Simulation summary

crystal; space group; case; method; remark; a_iso(²⁷Al) [MHz]; axial hyperfine coupling constant b of ²⁷Al with A∥ = a + 2b [MHz]
alpha-Al2O3; R-3c; interstitial O, charge +2, spin 1, about C1 symmetry, nucleus: Al with 6 O at 1.77 to 1.94 Å, 1.87 Å from the atom with the most spin; DD-PBE0 on HSE06 geometries; "a lower, rearranged state exists; the ground state is unsure; the isotropic part lacks core polarization"; -11.1; 1.46